First-principles data

At the r2SCAN + harmonic transition-state theory level, O migration by the interstitial mechanism in MoN [Pnma] (at rest O takes a site of N and pushes that atom out, in the slowest direction, along [100]) (remark: not checked against measurements; the lowest interstitial has a host atom off its site, which may take a high barrier to reach; in the undisturbed crystal it would dissolve less, bind to vacancies much more strongly and perhaps move faster; the small cell strains the saddle, raising its energy; one saddle of the network is mostly a move of host atoms, with an assumed prefactor; one hop wasn't confirmed by a DFT saddle, so a barrier may be higher; a lower path may have been missed; most of the impurity would be trapped at vacancies, so a measured diffusivity would be lower; reaching this path from the most stable site may cost more) shows a log10 of the diffusivity in m²/s (100 °C) of -50.1, a log10 of the diffusivity in m²/s (400 °C) of -30.8, a log10 of the diffusivity in m²/s (800 °C) of -22.0, an activation energy of diffusion (Arrhenius slope at 400 °C) of 3.19 eV and a log10 of the diffusion prefactor D0 in m²/s (400 °C) of -7.0.
At the PBEsol level, zb-GaN:Mg,Sn with Mg on 25% and Sn on 25% of cation sites (fully relaxed, single Ga24Mg12Sn12N48 SQS) (remark: not checked against measurements) shows an energy relative to the wurtzite phase of 16.7 meV per formula unit.